Simulation summary

1. CeRu3Y3 [R3m]: r2SCAN meta-GGA interband ε2 (3 eV) 19, interband ε2 (5 eV) 7.8
2. GaLa2MgN [P4/mmm]: r2SCAN meta-GGA interband ε2 (3 eV) 9.2, interband ε2 (5 eV) 7.4
3. Au2BaBiP [P21/m]: r2SCAN+rVV10 interband ε2 (0.5 eV) 24, interband ε2 (0.75 eV) 12, interband ε2 (1 eV) 8.7, interband ε2 (1.25 eV) 10, interband ε2 (1.5 eV) 12, interband ε2 (2 eV) 15
4. Zr3NbC4 [Cmmm]: r2SCAN meta-GGA interband ε2 (0.5 eV) 10, interband ε2 (0.75 eV) 7.9, interband ε2 (1 eV) 6.5, interband ε2 (1.25 eV) 6.1, interband ε2 (1.5 eV) 6.7, interband ε2 (2 eV) 12
5. Na3Cl [P4/mmm]: r2SCAN+rVV10 interband ε2 (0.5 eV) 0.05, interband ε2 (0.75 eV) 0.83, interband ε2 (1 eV) 1.2, interband ε2 (1.25 eV) 8.1, interband ε2 (1.5 eV) 5.7, interband ε2 (2 eV) 2.9
6. HfIrNiPt [Pmmm]: r2SCAN meta-GGA interband ε2 (3 eV) 29, interband ε2 (5 eV) 10
7. AsCu4P2Sr [P4/mmm]: r2SCAN meta-GGA interband ε2 (0.5 eV) 19, interband ε2 (0.75 eV) 10, interband ε2 (1 eV) 8.5, interband ε2 (1.25 eV) 7.5, interband ε2 (1.5 eV) 6.3, interband ε2 (2 eV) 8.5
8. PSSc2 [R-3m]: r2SCAN meta-GGA interband ε2 (3 eV) 7.9, interband ε2 (5 eV) 7.0
9. GeRu3Sc3Si2 [P-62m]: r2SCAN meta-GGA interband ε2 (0.5 eV) 5.4, interband ε2 (0.75 eV) 25, interband ε2 (1 eV) 23, interband ε2 (1.25 eV) 21, interband ε2 (1.5 eV) 24, interband ε2 (2 eV) 19
10. Ta3SiN4 [Pm-3m]: r2SCAN meta-GGA interband ε2 (0.5 eV) 51, interband ε2 (0.75 eV) 30, interband ε2 (1 eV) 23, interband ε2 (1.25 eV) 21, interband ε2 (1.5 eV) 16, interband ε2 (2 eV) 17
11. CaScSn6 [P4/mmm]: r2SCAN meta-GGA interband ε2 (0.5 eV) 150, interband ε2 (0.75 eV) 90, interband ε2 (1 eV) 72, interband ε2 (1.25 eV) 53, interband ε2 (1.5 eV) 41, interband ε2 (2 eV) 26
12. LaSe4Y3 [Pm-3m]: r2SCAN+rVV10 interband ε2 (0.5 eV) 6.3, interband ε2 (0.75 eV) 2.8, interband ε2 (1 eV) 2.4, interband ε2 (1.25 eV) 2.2, interband ε2 (1.5 eV) 2.0, interband ε2 (2 eV) 2.0
13. LaY2Ga4 [Immm]: r2SCAN meta-GGA interband ε2 (0.5 eV) 33, interband ε2 (0.75 eV) 30, interband ε2 (1 eV) 22, interband ε2 (1.25 eV) 21, interband ε2 (1.5 eV) 24, interband ε2 (2 eV) 13
14. Cu2Mg2Si [C2/c]: r2SCAN meta-GGA interband ε2 (3 eV) 15, interband ε2 (5 eV) 4.7
15. AuGa2Mg8 [Immm]: r2SCAN meta-GGA interband ε2 (0.5 eV) 78, interband ε2 (0.75 eV) 34, interband ε2 (1 eV) 34, interband ε2 (1.25 eV) 35, interband ε2 (1.5 eV) 47, interband ε2 (2 eV) 37
16. Fe5V4W [P4/mmm]: r2SCAN meta-GGA interband ε2 (3 eV) 23, interband ε2 (5 eV) 10